DFT results

formula & space group & system & functional & remark & result \\
\hline
hexagonal aluminum nitride & P6_3mc & wurtzite-type, sheared along [0001] on (10-10) with the remaining stresses relaxed to zero & DFT (r2SCAN) & - & strain perpendicular to the slip plane at a shear strain of 21% -2.4 %; strain perpendicular to the slip plane at a shear strain of 24.5% -3.3 % \\
monoclinic IGZO & P2/m & O self-interstitial, ordered cation arrangement, net magnetization 0 μB (q = +2), 1 μB (q = +1) & DFT (r2SCAN) & one charge would lose its carrier to a band; one vibration describes it poorly; from an extrapolated curve; such barriers missed their lab check, and real ones can be far lower & classical h⁺ capture barrier (CCD curve crossing, q_initial = +1) 1.11 eV \\
the aqueous equilibrium [Sb(C3H2O4)(OH)(H2O)2] ⇌ [Sb(C3H2O4)(OH)2(H2O)]⁻ + H⁺ & - & ligand, in any protonation state: malonate & ωB97M-V/SMD//B3LYP-D4 with 12 explicit outer waters & this method missed its lab check; the method's mean absolute error on like measurements is 1.6 log units & pK_a at 25 °C 5.6; standard Gibbs energy of reaction (ΔrG°) at 25 °C 31.8 kJ mol⁻¹ \\
reaction in which two HF molecules split the Si–O bond of Si(OSiH3)2(CH3)–OSiH3 (a cluster model of a low-dielectric-constant organosilicate) in water & - & 3 more waters included explicitly, 1 mol dm⁻³ etchant with its components already associated, proceeds directly with no adduct & ωB97M-V/SMD//B3LYP-D4 & this method missed its lab check & ΔG of the reactant complex vs. separated reactants (25 °C) 34.5 kJ mol⁻¹; transition-state free energy at 25 °C for silicon–fluorine bond formation, silicon–oxygen bond cleavage and 5 hydrogen transfers, referenced to infinitely separated reactants 75.3 kJ mol⁻¹; G(product complex) − G(separated reactants) at 25 °C 29.8 kJ mol⁻¹ \\
dissociation of adsorbed CHNH2 into adsorbed CHNH and an adsorbed H atom on Si-terminated PtSi(011) (axes b < a < c) & - & - & rev-vdW-DF2 & not checked against measurements & reaction energy at infinite separation of the adsorbed species -0.18 eV \\
Al-for-In substitution with H introduced near the bixbyite In2O3(001)/amorphous Al2O3 heterointerface & - & 3.7 Å inside the bixbyite In2O3 layer, measured from interface 1 & HISS & one site in one model; not checked against measurements & hydrogen binding energy relative to the gas-phase atom (Fermi level at the valence-band maximum of In2O3 in the bixbyite structure, positive if favourable) 5.81 eV; hydrogen binding energy referenced to the isolated atom (Fermi energy at the center of the bixbyite In2O3 bandgap, positive if favorable) 4.04 eV; Eb vs. free H atom (EF = Ec of bixbyite In2O3, > 0 if bound) 2.26 eV \\
the gas-phase dissociation MoO2(NH2) → MoO2 + NH2 & - & - & ωB97M-V//ωB97X-D3(BJ) & not checked against measurements & bond strength (BDE, 0 K) 4.19 eV \\
dissociative electron ionisation of an isolated ZrFCl molecule into ZrCl⁺, atomic fluorine and 2 outgoing electrons & - & - & B2GP-PLYP-D3(BJ)//ωB97X-D3(BJ) & not checked against measurements & thermochemical onset at 0 K 13.35 eV \\
gaseous InMe2(OtBu) & - & name: (tert-butoxo)dimethylindium & r2SCAN-D4//ωB97X-D3(BJ) & not checked against measurements & adiabatic ionization potential 7.80 eV; EA_adiab 0.64 eV; anion VDE 1.39 eV \\
amorphous Ga2O3 & - & Ga atom (bonded to 4 O; 3.52 Å from the defect) at an O vacancy holding one H (charge +1; as H on metal; the missing O was bonded to 3 Ga; nearest metals Ga at 1.7 Å, Ga at 1.9 Å, Ga at 2.5 Å, Ga at 3.1 Å and Ga at 3.5 Å) & DFT (r2SCAN) & not checked against measurements; a learned potential made the glass; without the cell's charged background, about 0.2 eV higher per unit of positive charge; with the core hole its sign may differ & Ga 1s BE shift (initial state only) vs. mean Ga BE of the defect-free film 0.49 eV; initial-state contribution to the Ga 1s binding energy shift, referenced to the same atom with no defect present 0.13 eV \\
*AlH3I → *AlH2I + *H over Cu(111) & - & - & harmonic transition-state theory on r2SCAN+rVV10//rev-vdW-DF2 & the same calculation in rev-vdW-DF2 missed its lab check on barriers; a bond is so stretched that an adsorbate may be little more than its pieces; the path may not begin at the reactant's pose; the saddle is mainly another motion than the bond's breaking & log10 of the rate constant of the forward reaction in s⁻¹ at 200 °C 12.1; log10 of the rate constant of the forward reaction in s⁻¹ at 300 °C 12.2; log10 of the rate constant of the forward reaction in s⁻¹ at 400 °C 12.2 \\
gaseous Zn(NCO)⁺ & - & singlet, cation of: (isocyanato)zinc & ωB97X-D3(BJ) & - & d(Zn–N) 1.781 Å \\
low quartz (silicon dioxide) & - & complex of Al on the Si site and N on the O site, charge +1, spin 1/2, about C1 symmetry, nucleus: O with 1 Si at 1.59 Å and 1 Al at 1.69 Å, 2.61 Å from the atom with the most spin & DD-PBE0 on HSE06 geometries & - & isotropic part of the ¹⁷O hyperfine tensor -9.83 MHz; ¹⁷O axial hyperfine parameter b with A∥ = a + 2b -1.95 MHz; eQV_zz/h at the ¹⁷O nucleus -3.13 MHz; Voronoi spin population of the atom 0.011 electrons \\
monoclinic hafnium dioxide & - & complex of Al on the Hf site and the H interstitial, charge -2, C1 symmetry, local vibrational mode: the 2nd highest of 3 & DFT (r2SCAN) & - & fraction of the mode's kinetic energy localized on the defect's H atom 0.96 \\
clean W(110) surface & - & reaction HfCp2Me2 → Hf(C5H5)2Me* + Me* (HfCp2Me2 = bis(cyclopentadienyl)dimethylhafnium) at a full inhibitor layer of butylphosphonic acid (bound by BuPO3H2 → PC4H10O3* + ½ H2; 5.4 per nm²), less one molecule per cell,, 1.48 nm² of surface per supercell & r2SCAN+rVV10 & not checked against measurements; from a constrained structure, not a true saddle; the inhibitors move aside, over an unknown barrier; the reference layer relaxed to a lower form & ΔETS (vs. separated reactants) 5.51 eV; ΔETS = ETS(with inhibitor) − ETS(without inhibitor), best site on each surface 7.91 eV \\
H-passivated Si(100)-2×1 with each dimer atom bonded to one H & - & reaction Si-H* + SiH2I2 → Si-I* + SiH3I, surface cell area 1.18 nm², p = 10 Pa & transition-state theory on r2SCAN+rVV10 & this method missed its lab check on sticking probabilities & log10(r_net / s⁻¹) per site at 150 °C, competing reactions neglected -13.2; log10(r_net / s⁻¹) per site at 250 °C, competing reactions neglected -10.6; log10(r_net / s⁻¹) per site at 350 °C, competing reactions neglected -8.9; log10(r_net / s⁻¹) per site at 450 °C, competing reactions neglected -7.6 \\
HfCp2Cl2 adsorbed on bare Cu2O(111) & - & undissociated, 0.81 molecules/nm² & RPBE-D3//r2SCAN+rVV10 & not checked against measurements; partly dissociated, with a bond stretched by over 18% & adsorption energy (negative if bound) -2.62 eV \\
single C adatom on a freestanding 1T-PtSe2 monolayer & - & - & r2SCAN+rVV10+SOC & the same atoms are lower as another defect; an unsure charge correction; such values missed their lab check & (2+/+) thermodynamic transition level above the valence band edge -0.74 eV; (2+/+) thermodynamic transition level below the conduction band edge 2.14 eV; ε(+2/+1) − E_vac -6.49 eV \\
breakup of surface-bound Al(N(CH3)2)I2 into surface-bound Al(N(CH3)2)I and one I adatom on aluminum-terminated gamma-TiAl(110) & - & - & optB88-vdW//rev-vdW-DF2 & the same calculation in rev-vdW-DF2 missed its lab check & barrier height from the adsorbed reactant to the transition state 0.05 eV; ETS − E(gas-phase reactant) -2.57 eV \\
clean Co(0001) surface & - & reaction Ru(tmm)(CO)3 → C7H5O3Ru* + H* (by C-H scission; Ru(tmm)(CO)3 = tricarbonyl(trimethylenemethane)ruthenium) at a full inhibitor layer of acetic acid (bound by AcOH → C2H3O2* + ½ H2; 6.8 per nm²), surface cell area 1.47 nm², p = 10 Pa & transition-state theory on rev-vdW-DF2//r2SCAN+rVV10 & not checked against measurements; an unconfirmed saddle; the inhibitors move aside, over an unknown barrier; with estimated vibrations & decadic logarithm of the rate coefficient in s⁻¹ for reaction out of the adsorbed state at 250 °C -14.6 \\
bare RuAl(110) & - & Co atom (bonded to 3 C and N, and to 2 Al and Ru of the surface) of intact adsorbed Co(CO)3(NO), coverage 1.00 per nm² & r2SCAN ΔSCF on r2SCAN+rVV10 geometries & its lab check passed, but had no case like this; its calibration, in a metal, may not carry over; at best metastable, as a reacted form is lower; less sure for a transition metal in a compound & Co 2p3/2 binding energy (referenced to the Fermi level, calibrated to one measured line) 778.98 eV \\
interstitial O2 molecule in a-InGaZnO of composition In:Ga:Zn = 3:1:1 & - & at a void-edge site hosting molecular O2 (S = 1) at q = 0, neither O coordinated to a metal, EF = EC, O2 gas reference & HISS & a learned potential made the glass; not checked against measurements, and a related check on crystals missed; without dispersion; one site in one model & charged-state formation energy (q = 0) 1.08 eV; charged-state formation energy (q = -1) -0.21 eV; charged-state formation energy (q = -2) -0.80 eV \\
the aqueous cleavage of the Ge-O bond of Ge(OH)3-OSi(OH)3 (a cluster model of SiGe's oxide) by HCl & - & 3 further explicit waters, etchant at 1 mol/L, its parts already together, associative path & ωB97M-V/SMD//B3LYP-D4 & this method missed its lab check & ΔEel(separated reactants → reactant complex) -68.6 kJ mol⁻¹; electronic energy of the first transition state (Ge-Cl bond formation) relative to the separated reactants -63.6 kJ mol⁻¹; electronic energy of adduct IM1 with respect to the separated reactants -63.4 kJ mol⁻¹; ΔE_elec of the H-transfer transition state TS2 vs. separated reactants -42.1 kJ mol⁻¹; ΔE_elec of INT2 (adduct) vs. separated reactants -46.2 kJ mol⁻¹; electronic energy of TS3 (Ge-O bond cleavage) relative to the separated reactants -38.2 kJ mol⁻¹ \\
zinc-blende InP & F-43m & Ga on P's site, net spin 2 μB at charge 0 and 1 μB at charge -1 & HISS + one-dimensional multiphonon theory with HSE06 coupling & the spin is unsure; the carrier changes its orbital on the way; from an extrapolated curve; other routes probably dominate; such values missed their lab check badly, and real capture can be far faster & direct MPE hole capture cross section at 300 K (initial charge -1) 6.3e-20 cm² \\
gas-phase dissociative electron attachment e⁻ + SiF3(OiPr) → SiF2(OiPr) + F⁻ & - & - & CCSD(T)//ωB97X-D3(BJ) & not checked against measurements & thermochemical onset at 0 K 3.76 eV \\
gaseous AlMe(vinyl) & - & name: methyl(vinyl)aluminium & B2GP-PLYP-D3(BJ)//ωB97X-D3(BJ) & not checked against measurements & vertical ionization energy 7.03 eV; adiabatic ionization potential 6.16 eV; EA_v 0.54 eV; EA_adiab 0.93 eV; anion VDE 1.19 eV \\
supported Ru_3 cluster on bare MgO(100) & - & unreacted adsorbed state & DFT-PBEsol & the same calculation in r2SCAN+rVV10 missed its lab check; its magnetic state differs between methods & energy of the heaped or upright form less the flat-lying form -0.38 eV \\
gaseous SnCl2(NH3)⁻ & - & doublet, in loosely held pieces, anion of: amminedichlorotin & ωB97X-D3(BJ) & - & net atomic charge of tin in the Hirshfeld scheme -0.12 e; q_Hirshfeld per Cl atom -0.40 e; Sn Hirshfeld spin population 0.87; Hirshfeld spin population ρ_spin of each Cl 0.05 \\
ZrO2:Sb (6.25 cat%) in the monoclinic P21/c phase with compensating V_O on 1.56% of sites & - & zero stress, one Zr30Sb2O63 special quasirandom structure (SQS) & r2SCAN+rVV10 & not checked against measurements & bulk modulus (Voigt–Reuss–Hill average) 152 GPa; VRH shear modulus 86 GPa \\
an O vacancy holding two H in amorphous In-Ga-Zn oxide (In:Ga:Zn = 1:3:6) & - & mean over sites & r2SCAN + transition-state theory & a learned potential made the glass; not checked against measurements & log10 k_hop(100 °C) in s⁻¹, minimum-Ea H migration between metal cations, defect charge 0 3.3; log10 k_hop(250 °C) in s⁻¹, minimum-Ea H migration between metal cations, defect charge 0 6.1; log10 k_hop(400 °C) in s⁻¹, minimum-Ea H migration between metal cations, defect charge 0 7.7 \\
Si3Ge in the P-4m2 structure with 2.08% substitution of Si by C (7.5×10²⁰ cm⁻³) & - & ordered alloy, periodic array of neutral dopants, site beside 4 Si, at the undoped r2SCAN lattice, site symmetry -42m, no spin-orbit coupling & LAK on r2SCAN geometries & not checked against measurements; another form is close in energy, and other methods may prefer it & calculated gap between occupied and unoccupied bands of the doped supercell at the sampled k-points 0.914 eV \\
the reaction CH2NH* → CH2N* + H* on Al/Sc-terminated Al3Sc(111) & - & - & harmonic transition-state theory on optB88-vdW//rev-vdW-DF2 & the same calculation in rev-vdW-DF2 missed its lab check on barriers & log10 of the rate constant of the forward reaction in s⁻¹ at 200 °C 0.0; log10 of the rate constant of the forward reaction in s⁻¹ at 300 °C 2.4; log10 of the rate constant of the forward reaction in s⁻¹ at 400 °C 4.0; log₁₀(k_−1/s⁻¹), reverse step, per site with θ = 1 for each reacting adsorbate, T = 300 °C 0.7; reactive sticking coefficient at 300 °C (log10) 0.0 \\